- TaTe5 (space group Cmcm): r2SCAN, intrinsic part, bands filled at 300 K r2SCAN SHC 232 ħ/e S/cm, r2SCAN spin Hall conductivity with spin polarization parallel to the spin current 230 ħ/e S/cm